DFT results

Compound & System & Functional & IAO partial charge of the central Ge [e] & IAO charge on the leaving Ge [e] \\
\hline
second intermediate in the aqueous cleavage of the Ge-Ge bond of Ge(OH)-Ge at a corner of a ten-atom cage cut from germanium and capped with H, as on a (111) face (a cluster model of germanium) by water & 3 further explicit waters, in pure water, associative path; at this point: with the bond broken and a new group on the center & ωB97M-V/SMD//B3LYP-D4 & 0.91 & -0.35 \\